Task: estimate the phonons at Γ and the response to a field (r2SCAN+rVV10) result for Sb2Se2S (No. 62) (temperature: 900, bands: hse06, carriers: electrons, doping: 19).
Answer: static permittivity, as AMSET was given it 60.8 and polar phonon's effective energy 20 meV